Computed values

Formula  Space group  Case  Theory  E$_{f}$ [eV]
Sr$_{2}$Mg$_{2}$Sb$_{3}$  #2  neutral missing Sb atom (3-fold site), 28-atom cell, from the pure elements  r2SCAN  3.13